TiPt3Al5 (space group Imm2), +3% uniaxial strain along [100], other dimensions held by DFT-PBEsol → electronic density of states near the Fermi level (within about 0.2 eV) 0.586 states/eV per atom, strain energy E_s 9.982 meV/atom, uniaxial stress (+ tensile, − compressive) 6.247 GPa
hexagonal RbKHgSb (space group P6₃mc) by PET-OMAD-S (machine-learned potential) → volume per atom 36 Å^3/atom
tetragonal Hf₃RuRh₂ (space group P4/mmm) by optB86b-vdW → heat of formation -0.8 eV atom⁻¹
tetragonal Hf₂GeSiO₈ (space group I4̄) by DFT-PBEsol (remark: doubtful) → hole conductivity effective mass (directional harmonic mean) 1.421 mₑ